Computed values

HfZrTi2Ta4Ge4 (Amm2) was studied in MACE-MPA-0 (machine-learned potential) (remark: doubtful: the cell and its end members may not have kept one structure), where its excess enthalpy over a mechanical mixture of I4mm HfTiTa2Ge2 and I4mm ZrTiTa2Ge2 equals 0.535 meV atom⁻¹.